tetragonal Be2GeSiN4 [I-42m] | evGW0 | calculated band gap 5.4 eV
triclinic Y8PdIn7O24 [P-1], (111) facet | DFT-r2SCAN | surface energy 1.2 J/m²
La7Cu6RhO21 [R-3] | DFT-r2SCAN | volume 12 Å³ per atom
orthorhombic Sc4GeS2 [Cmcm], (130) facet | DFT-r2SCAN | adsorption energy of whole H2 in r2SCAN -0.24 eV
K2AlNbO5 [Ima2], no spin | DFT-r2SCAN | calculated least direct gap 3.48 eV
hexagonal NaBaBi [P-62m] | DFT-r2SCAN | density 5.49 g/cm³ | energy above competing phases -77 meV/atom | cohesive energy 2.77 eV/atom
trigonal Pt8Ag [P-31m], (10-10) facet | DFT-r2SCAN | work function 5.2 eV
monoclinic Sc3Mg12Si [P2_1/m] | DFT-r2SCAN | energy of formation -0.1 eV per atom
hexagonal KPt5 [P6/mmm], (30-31) facet | DFT-r2SCAN | surface energy 1.3 J/m²
orthorhombic Ca2Sc2O5 [Pnma], (101) facet | r2SCAN+rVV10 | surface energy 1.5 J/m²
monoclinic MoTeSe [C2/m] | DFT-HSE06 | calculated band gap 0.0 eV
orthorhombic SrGa2S4 [Fddd], (131) facet | r2SCAN+rVV10 | surface energy 0.7 J/m²
KNd2Co2Si2 [I4/mmm] | r2SCAN+rVV10 (remark: 4f moments left out; the magnetic order is undecided) | largest atomic moment 0.66 μB | magnetisation 0.08 T | size of the spin polarisation at Fermi level 41 % | lead of parallel spins over the best other order 5 meV per magnetic atom
Mg2Al2S5 [P-3m1] | DFT-HSE06 | calculated band gap 3.0 eV
trigonal Li15Hf8N16 [P3m1], (0001) facet | DFT-r2SCAN | surface energy 0.5 J/m²
rhombohedral La2GeTe [R-3m] | DFT-r2SCAN | density 6.01 g/cm³ | energy above competing phases -19 meV/atom | cohesive energy 5.00 eV/atom | states at Fermi level 0.07 per eV per atom